{"compound": "vanadium titanium zirconium nitride V2TiZr2N5", "space_group": "R3m, rhombohedral", "system": "uniaxial [0001] strain of -1.5%", "method": "PET-OMat-S (machine-learned potential)", "volume per atom [Å3/atom]": 10.3}
{"compound": "Ir-Co compound Ir3Co4", "space_group": "R3m, rhombohedral", "system": "uniaxial [1-100] strain of +1%", "method": "hybrid DFT (HSE06)", "calculated band gap [eV]": 0.00}
{"compound": "SO3", "space_group": "R-3c, rhombohedral", "method": "DFT (PBEsol)", "GH [GPa]": 210.1, "aggregate Young's modulus Y (VRH) [GPa]": 456.8, "stiffness matrix element C11 [GPa]": 395.9, "stiffness matrix element C12 [GPa]": 5.74, "stiffness matrix element C13 [GPa]": 90.57, "stiffness matrix element C33 [GPa]": 539.6}
{"compound": "titanium silver fluoride TiAgF6", "space_group": "Fm-3m, cubic", "method": "DFT (PBEsol)", "enthalpy of formation [eV/atom]": -2.50}